{"compound": "AgCuAu2Sn2(010) surface", "space_group": "Cmme, orthorhombic", "system": "6.6 Å film", "method": "HSEsol", "theoretical band gap [eV]": 0.0}
{"compound": "NaCl-type YTe", "experimental value": "band gap 0 eV (a metal, no gap)", "method": "optPBE-vdW", "theoretical band gap [eV]": 0.0}